Calculated properties

Q: What does r²SCAN ΔSCF on r²SCAN+rVV10 geometries give for a surface Al atom (bonded to 6 Al, and to Cl of the adsorbate; 0.3 Å above the adsorbate-free surface's top heavy atom) beside the adsorbed product of the step WCl5 → WCl4* + Cl* on Al(111) (clean surface) (coverage 0.91 per nm²) (remark: its lab check passed, but had no case like this; the product may have lower forms)?
A: The EB(Al 2p3/2) (EF = 0, calibrated to one experimental line) is 73.01 eV, the XPS chemical shift of Al 2p3/2 from the substrate component is 0.36 eV, the Al 2p3/2 initial-state shift vs. the substrate line is 0.27 eV and the final-state term of ΔEB(Al 2p3/2) relative to the substrate peak is 0.09 eV.